Zn31GeO16S16 (space group C2, monoclinic) by r2SCANh -> theoretical band-gap energy (incl. SOC) 1.73 eV, ρ_calc 4.87 g/cm3, E_compound − E_competing phases 98 meV/atom
CuZn2GaTe4 (space group I-42m, tetragonal), (102) face by r2SCAN (remark: on (102), next to Ga and Te) -> dissociative adsorption barrier of gas-phase H2 (r2SCAN) 1.079 eV, r2SCAN dissociative adsorption energy of H2 (adjacent fragments) 0.31 eV, ETS(H2 dissociation, r²SCAN) 1.08 eV
Pd7SnSb2 (space group I4/mmm), (118) surface by r2SCAN -> surface formation energy 0.96 J m-2
Ag2MgSiSeS3 (space group Cm, monoclinic), (010) face, sites: 1 by the study of adsorption in the RPA (on RPBE's orbitals and r2SCAN's structures) -> E_ads^RPA(CO) -0.50 eV